Relaxed structures from a DFT study of these cases, among others:
- a bilayer of GaSe-type Ga2SSe (S-Ga-Ga-Se from the bottom) on SnS2 in AbC AccA stacking; sites lettered from the bottom, anions in capitals, strained to a common lattice
- a bilayer of GaSe-type Ga2SSe (S-Ga-Ga-Se from the bottom) on SnS2 in AbC BaaB stacking; sites lettered from the bottom, anions in capitals, strained to a common lattice
- a bilayer of GaSe-type Ga2SSe (S-Ga-Ga-Se from the bottom) on SnS2 midway between AbC AccA and AbC BaaB stacking; sites lettered from the bottom, anions in capitals, strained to a common lattice
- a bilayer of GaSe-type Ga2SSe (S-Ga-Ga-Se from the bottom) on SnS2 in AbC CbbC stacking; sites lettered from the bottom, anions in capitals, strained to a common lattice
- a bilayer of GaSe-type Ga2SSe (S-Ga-Ga-Se from the bottom) on SnS2 sliding from AbC AccA to AbC BaaB stacking; sites lettered from the bottom, anions in capitals, strained to a common lattice
- a bilayer of GaSe-type Ga2SSe (S-Ga-Ga-Se from the bottom) on SnS2 with its upper layer shifted 1/6 of the cell's long diagonal from AbC CbbC stacking; sites lettered from the bottom, anions in capitals, strained to a common lattice
- a bilayer of GaSe-type Ga2SSe (S-Ga-Ga-Se from the bottom) on SnS2 with its upper layer shifted 5/12 of the cell's long diagonal from AbC CbbC stacking; sites lettered from the bottom, anions in capitals, strained to a common lattice
- a bilayer of GaSe-type Ga2SSe (S-Ga-Ga-Se from the bottom) on SnS2 with its upper layer shifted 7/12 of the cell's long diagonal from AbC CbbC stacking; sites lettered from the bottom, anions in capitals, strained to a common lattice

They can include metastable forms, forms that only their symmetry keeps from distorting, and reference structures, such as a clean host or a free molecule. Many lattices were held, and may come from another functional.

A free-standing sheet (2 Ga, 3 S, 1 Se and 1 Sn atoms), relaxed in r2SCAN+rVV10:
7
Lattice="3.1695 -1.8299 0 3.1695 1.8299 0 0 0 25" pbc="T T F"
S 0 0 6.781
Sn 2.113 0 8.247
S 4.226 0 9.714
S 4.226 0 13.509
Ga 2.113 0 14.547
Ga 2.113 0 16.981
Se 4.226 0 18.184

A free-standing sheet (2 Ga, 3 S, 1 Se and 1 Sn atoms), relaxed in r2SCAN+rVV10 with the layers' lateral shift held:
7
Lattice="3.1695 -1.8299 0 3.1695 1.8299 0 0 0 25" pbc="T T F"
S 0.006 0 6.934
Sn 2.116 0 8.4
S 4.217 0 9.867
S 5.297 0 13.375
Ga 3.181 0 14.412
Ga 3.157 0 16.846
Se 5.27 0 18.049

A free-standing sheet (2 Ga, 3 S, 1 Se and 1 Sn atoms), relaxed in r2SCAN+rVV10:
7
Lattice="3.1695 -1.8299 0 3.1695 1.8299 0 0 0 25" pbc="T T F"
S 0 0 7.114
Sn 2.113 0 8.579
S 4.226 0 10.045
S 0 0 13.174
Ga 4.226 0 14.21
Ga 4.226 0 16.645
Se 0 0 17.848

A free-standing sheet (2 Ga, 3 S, 1 Se and 1 Sn atoms), relaxed in r2SCAN+rVV10 with the layers' lateral shift held:
7
Lattice="3.1695 -1.8299 0 3.1695 1.8299 0 0 0 25" pbc="T T F"
S 6.335 0 7.089
Sn 2.111 0 8.555
S 4.233 0 10.021
S 0.521 0 13.211
Ga 4.747 0 14.247
Ga 4.762 0 16.681
Se 0.535 0 17.884

A free-standing sheet (2 Ga, 3 S, 1 Se and 1 Sn atoms), relaxed in r2SCAN+rVV10 with the layers' lateral shift held:
7
Lattice="3.1695 -1.8299 0 3.1695 1.8299 0 0 0 25" pbc="T T F"
S 6.336 0 7.06
Sn 2.111 0 8.526
S 4.231 0 9.992
S 1.055 0 13.238
Ga 5.279 0 14.274
Ga 5.285 0 16.708
Se 1.059 0 17.912

A free-standing sheet (2 Ga, 3 S, 1 Se and 1 Sn atoms), relaxed in r2SCAN+rVV10 with the layers' lateral shift held:
7
Lattice="3.1695 -1.8299 0 3.1695 1.8299 0 0 0 25" pbc="T T F"
S 0 0 7.089
Sn 2.113 0 8.554
S 4.226 0 10.02
S 1.59 0 13.211
Ga 5.813 0 14.247
Ga 5.807 0 16.681
Se 1.581 0 17.885

A free-standing sheet (2 Ga, 3 S, 1 Se and 1 Sn atoms), relaxed in r2SCAN+rVV10:
7
Lattice="3.1695 -1.8299 0 3.1695 1.8299 0 0 0 25" pbc="T T F"
S 0 0 7.119
Sn 2.113 0 8.584
S 4.226 0 10.05
S 2.113 0 13.171
Ga 0 0 14.207
Ga 0 0 16.641
Se 2.113 0 17.845

A free-standing sheet (2 Ga, 3 S, 1 Se and 1 Sn atoms), relaxed in r2SCAN+rVV10 with the layers' lateral shift held:
7
Lattice="3.1695 -1.8299 0 3.1695 1.8299 0 0 0 25" pbc="T T F"
S 6.335 0 6.93
Sn 2.111 0 8.396
S 4.232 0 9.863
S 3.156 0 13.378
Ga 1.047 0 14.415
Ga 1.068 0 16.849
Se 3.181 0 18.053

A free-standing sheet (2 S and 1 Sn atoms), relaxed in rev-vdW-DF2:
3
Lattice="3.191 -1.8423 0 3.191 1.8423 0 0 0 17" pbc="T T F"
S 0 0 7.017
Sn 2.127 0 8.5
S 4.255 0 9.983

A free-standing sheet (2 Ga, 1 S and 1 Se atoms), relaxed in rev-vdW-DF2:
4
Lattice="3.191 -1.8423 0 3.191 1.8423 0 0 0 19" pbc="T T F"
S 0 0 7.134
Ga 2.127 0 8.189
Ga 2.127 0 10.64
Se 0 0 11.866

A free-standing sheet (2 Ga, 3 S, 1 Se and 1 Sn atoms), relaxed in rev-vdW-DF2:
7
Lattice="3.191 -1.8423 0 3.191 1.8423 0 0 0 25" pbc="T T F"
S 0 0 6.785
Sn 2.127 0 8.269
S 4.255 0 9.756
S 4.255 0 13.46
Ga 2.127 0 14.516
Ga 2.127 0 16.967
Se 4.255 0 18.193

A free-standing sheet (2 Ga, 3 S, 1 Se and 1 Sn atoms), relaxed in rev-vdW-DF2 with the layers' lateral shift held:
7
Lattice="3.191 -1.8423 0 3.191 1.8423 0 0 0 25" pbc="T T F"
S 0.007 0 6.93
Sn 2.131 0 8.414
S 4.245 0 9.9
S 5.332 0 13.331
Ga 3.201 0 14.386
Ga 3.179 0 16.838
Se 5.306 0 18.064

A free-standing sheet (2 Ga, 3 S, 1 Se and 1 Sn atoms), relaxed in rev-vdW-DF2:
7
Lattice="3.191 -1.8423 0 3.191 1.8423 0 0 0 25" pbc="T T F"
S 0 0 7.111
Sn 2.127 0 8.594
S 4.255 0 10.078
S 0 0 13.128
Ga 4.255 0 14.184
Ga 4.255 0 16.636
Se 0 0 17.862

A free-standing sheet (2 Ga, 3 S, 1 Se and 1 Sn atoms), relaxed in rev-vdW-DF2 with the layers' lateral shift held:
7
Lattice="3.191 -1.8423 0 3.191 1.8423 0 0 0 25" pbc="T T F"
S 6.377 0 7.088
Sn 2.124 0 8.572
S 4.263 0 10.057
S 0.525 0 13.163
Ga 4.78 0 14.218
Ga 4.793 0 16.67
Se 0.538 0 17.896

A free-standing sheet (2 Ga, 3 S, 1 Se and 1 Sn atoms), relaxed in rev-vdW-DF2 with the layers' lateral shift held:
7
Lattice="3.191 -1.8423 0 3.191 1.8423 0 0 0 25" pbc="T T F"
S 6.378 0 7.059
Sn 2.125 0 8.542
S 4.261 0 10.028
S 1.063 0 13.191
Ga 5.315 0 14.246
Ga 5.321 0 16.698
Se 1.066 0 17.924

A free-standing sheet (2 Ga, 3 S, 1 Se and 1 Sn atoms), relaxed in rev-vdW-DF2 with the layers' lateral shift held:
7
Lattice="3.191 -1.8423 0 3.191 1.8423 0 0 0 25" pbc="T T F"
S 0 0 7.091
Sn 2.127 0 8.574
S 4.255 0 10.059
S 1.601 0 13.162
Ga 5.852 0 14.217
Ga 5.847 0 16.668
Se 1.592 0 17.894

A free-standing sheet (2 Ga, 3 S, 1 Se and 1 Sn atoms), relaxed in rev-vdW-DF2:
7
Lattice="3.191 -1.8423 0 3.191 1.8423 0 0 0 25" pbc="T T F"
S 0 0 7.121
Sn 2.127 0 8.603
S 4.255 0 10.088
S 2.127 0 13.122
Ga 0 0 14.176
Ga 0 0 16.628
Se 2.127 0 17.854

A free-standing sheet (2 Ga, 3 S, 1 Se and 1 Sn atoms), relaxed in rev-vdW-DF2 with the layers' lateral shift held:
7
Lattice="3.191 -1.8423 0 3.191 1.8423 0 0 0 25" pbc="T T F"
S 6.378 0 6.927
Sn 2.125 0 8.411
S 4.261 0 9.897
S 3.178 0 13.334
Ga 1.055 0 14.389
Ga 1.075 0 16.84
Se 3.202 0 18.066

A free-standing sheet (2 S and 1 Sn atoms), relaxed in optB86b-vdW:
3
Lattice="3.1842 -1.8384 0 3.1842 1.8384 0 0 0 17" pbc="T T F"
S 0 0 7.016
Sn 2.123 0 8.5
S 4.246 0 9.984

A free-standing sheet (2 Ga, 1 S and 1 Se atoms), relaxed in optB86b-vdW:
4
Lattice="3.1842 -1.8384 0 3.1842 1.8384 0 0 0 19" pbc="T T F"
S 0 0 7.134
Ga 2.123 0 8.191
Ga 2.123 0 10.638
Se 0 0 11.866

A free-standing sheet (2 Ga, 3 S, 1 Se and 1 Sn atoms), relaxed in optB86b-vdW:
7
Lattice="3.1842 -1.8384 0 3.1842 1.8384 0 0 0 25" pbc="T T F"
S 0 0 6.789
Sn 2.123 0 8.274
S 4.246 0 9.761
S 4.246 0 13.458
Ga 2.123 0 14.515
Ga 2.123 0 16.962
Se 4.246 0 18.19

A free-standing sheet (2 Ga, 3 S, 1 Se and 1 Sn atoms), relaxed in optB86b-vdW with the layers' lateral shift held:
7
Lattice="3.1842 -1.8384 0 3.1842 1.8384 0 0 0 25" pbc="T T F"
S 0.007 0 6.932
Sn 2.126 0 8.417
S 4.235 0 9.904
S 5.322 0 13.33
Ga 3.195 0 14.387
Ga 3.171 0 16.835
Se 5.294 0 18.063

A free-standing sheet (2 Ga, 3 S, 1 Se and 1 Sn atoms), relaxed in optB86b-vdW:
7
Lattice="3.1842 -1.8384 0 3.1842 1.8384 0 0 0 25" pbc="T T F"
S 0 0 7.108
Sn 2.123 0 8.592
S 4.246 0 10.078
S 0 0 13.131
Ga 4.246 0 14.189
Ga 4.246 0 16.636
Se 0 0 17.864

A free-standing sheet (2 Ga, 3 S, 1 Se and 1 Sn atoms), relaxed in optB86b-vdW with the layers' lateral shift held:
7
Lattice="3.1842 -1.8384 0 3.1842 1.8384 0 0 0 25" pbc="T T F"
S 6.363 0 7.085
Sn 2.12 0 8.57
S 4.254 0 10.056
S 0.524 0 13.167
Ga 4.77 0 14.224
Ga 4.783 0 16.671
Se 0.538 0 17.899

A free-standing sheet (2 Ga, 3 S, 1 Se and 1 Sn atoms), relaxed in optB86b-vdW with the layers' lateral shift held:
7
Lattice="3.1842 -1.8384 0 3.1842 1.8384 0 0 0 25" pbc="T T F"
S 6.365 0 7.057
Sn 2.121 0 8.541
S 4.251 0 10.028
S 1.06 0 13.194
Ga 5.304 0 14.251
Ga 5.309 0 16.698
Se 1.064 0 17.926

A free-standing sheet (2 Ga, 3 S, 1 Se and 1 Sn atoms), relaxed in optB86b-vdW with the layers' lateral shift held:
7
Lattice="3.1842 -1.8384 0 3.1842 1.8384 0 0 0 25" pbc="T T F"
S 0 0 7.087
Sn 2.123 0 8.571
S 4.246 0 10.057
S 1.598 0 13.166
Ga 5.84 0 14.223
Ga 5.834 0 16.67
Se 1.588 0 17.898

A free-standing sheet (2 Ga, 3 S, 1 Se and 1 Sn atoms), relaxed in optB86b-vdW:
7
Lattice="3.1842 -1.8384 0 3.1842 1.8384 0 0 0 25" pbc="T T F"
S 0 0 7.116
Sn 2.123 0 8.6
S 4.246 0 10.086
S 2.123 0 13.126
Ga 0 0 14.183
Ga 0 0 16.63
Se 2.123 0 17.858

A free-standing sheet (2 Ga, 3 S, 1 Se and 1 Sn atoms), relaxed in optB86b-vdW with the layers' lateral shift held:
7
Lattice="3.1842 -1.8384 0 3.1842 1.8384 0 0 0 25" pbc="T T F"
S 6.364 0 6.929
Sn 2.12 0 8.414
S 4.252 0 9.901
S 3.17 0 13.333
Ga 1.052 0 14.39
Ga 1.073 0 16.837
Se 3.196 0 18.065

A free-standing sheet (2 Ga, 1 S and 1 Se atoms), relaxed in LDA:
4
Lattice="3.1348 -1.8098 0 3.1348 1.8098 0 0 0 19" pbc="T T F"
S 0 0 7.173
Ga 2.09 0 8.214
Ga 2.09 0 10.62
Se 0 0 11.827

A free-standing sheet (2 Ga, 3 S, 1 Se and 1 Sn atoms), relaxed in LDA:
7
Lattice="3.1348 -1.8098 0 3.1348 1.8098 0 0 0 25" pbc="T T F"
S 0 0 6.864
Sn 2.09 0 8.335
S 4.18 0 9.808
S 4.18 0 13.466
Ga 2.09 0 14.507
Ga 2.09 0 16.913
Se 4.18 0 18.12

A free-standing sheet (2 Ga, 3 S, 1 Se and 1 Sn atoms), relaxed in LDA with the layers' lateral shift held:
7
Lattice="3.1348 -1.8098 0 3.1348 1.8098 0 0 0 25" pbc="T T F"
S 0.005 0 7.022
Sn 2.093 0 8.492
S 4.171 0 9.966
S 5.235 0 13.328
Ga 3.143 0 14.37
Ga 3.126 0 16.776
Se 5.215 0 17.983

A free-standing sheet (2 Ga, 3 S, 1 Se and 1 Sn atoms), relaxed in LDA:
7
Lattice="3.1348 -1.8098 0 3.1348 1.8098 0 0 0 25" pbc="T T F"
S 0 0 7.237
Sn 2.09 0 8.706
S 4.18 0 10.179
S 0 0 13.101
Ga 4.18 0 14.143
Ga 4.18 0 16.551
Se 0 0 17.758

A free-standing sheet (2 Ga, 3 S, 1 Se and 1 Sn atoms), relaxed in LDA with the layers' lateral shift held:
7
Lattice="3.1348 -1.8098 0 3.1348 1.8098 0 0 0 25" pbc="T T F"
S 6.264 0 7.205
Sn 2.087 0 8.675
S 4.188 0 10.149
S 0.516 0 13.142
Ga 4.695 0 14.184
Ga 4.709 0 16.591
Se 0.529 0 17.798

A free-standing sheet (2 Ga, 3 S, 1 Se and 1 Sn atoms), relaxed in LDA with the layers' lateral shift held:
7
Lattice="3.1348 -1.8098 0 3.1348 1.8098 0 0 0 25" pbc="T T F"
S 6.265 0 7.173
Sn 2.088 0 8.643
S 4.186 0 10.117
S 1.043 0 13.172
Ga 5.22 0 14.214
Ga 5.228 0 16.62
Se 1.048 0 17.828

A free-standing sheet (2 Ga, 3 S, 1 Se and 1 Sn atoms), relaxed in LDA with the layers' lateral shift held:
7
Lattice="3.1348 -1.8098 0 3.1348 1.8098 0 0 0 25" pbc="T T F"
S 6.268 0 7.208
Sn 2.09 0 8.678
S 4.181 0 10.151
S 1.572 0 13.141
Ga 5.748 0 14.182
Ga 5.744 0 16.589
Se 1.564 0 17.796

A free-standing sheet (2 Ga, 3 S, 1 Se and 1 Sn atoms), relaxed in LDA:
7
Lattice="3.1348 -1.8098 0 3.1348 1.8098 0 0 0 25" pbc="T T F"
S 0 0 7.251
Sn 2.09 0 8.72
S 4.18 0 10.194
S 2.09 0 13.091
Ga 0 0 14.133
Ga 0 0 16.539
Se 2.09 0 17.747

A free-standing sheet (2 Ga, 3 S, 1 Se and 1 Sn atoms), relaxed in LDA with the layers' lateral shift held:
7
Lattice="3.1348 -1.8098 0 3.1348 1.8098 0 0 0 25" pbc="T T F"
S 6.267 0 7.014
Sn 2.088 0 8.484
S 4.185 0 9.957
S 3.126 0 13.335
Ga 1.04 0 14.376
Ga 1.052 0 16.782
Se 3.142 0 17.989

A free-standing sheet (2 Ga, 3 S, 1 Se and 1 Sn atoms), relaxed in r2SCAN+rVV10 with the layers' lateral shift held:
7
Lattice="3.1695 -1.8299 0 3.1695 1.8299 0 0 0 25" pbc="T T F"
S 3.168 1.825 7.009
Sn 2.112 -0.003 8.475
S 4.229 0.008 9.942
S 1.056 0.445 13.3
Ga 5.28 0.449 14.337
Ga 5.284 0.468 16.771
Se 1.059 0.468 17.974
